r2SCAN+rVV10 predicts that Hf2SeTe3 (space group P3m1) has an average volume per atom of 29.6 Å3/atom.
GGA-PBEsol predicts that FePtGa2 (space group P4/mmm) (remark: doubtful) has a mean density of states in a window of roughly ±0.2 eV centred on EF of 0.314 states/eV per atom.
PET-OMat-S (machine-learned potential) gives GaAlSb2 (space group P3m1) (-4.5% biaxial strain in the (11-20) plane) an elastic strain energy of 35.93 meV atom⁻¹ and an avg. in-plane stress (+ = tension) of -4.128 GPa.
GGA-PBEsol predicts that TiRuO4 (space group P21/c, monoclinic) has an average volume per atom of 9.5 Å3/atom.
PET-OMat-S (machine-learned potential) gives Pt2AgZn (space group P4/mmm, tetragonal) a C44 of 63.79 GPa, a νH of 0.365, a polycrystalline P-wave velocity of 3.852 km/s, a transverse sound velocity vt of the polycrystalline aggregate of 1.774 km/s and a Debye characteristic temperature from elastic data of 238.2 K.
GGA-PBE gives FePtNi (space group I4mm, tetragonal) a net magnetic moment μ of 1.30 Bohr magnetons per atom.
MACE-MPA-0 (machine-learned potential) predicts that Cd4Sb2O (space group I4/mmm) has an enthalpy of formation of -0.24 eV per atom.
GGA-PBE gives Mg5ZnO6 (space group P2/m, monoclinic) (under uniaxial strain of -2.4% in the [001] direction) a static dielectric constant of 12.0.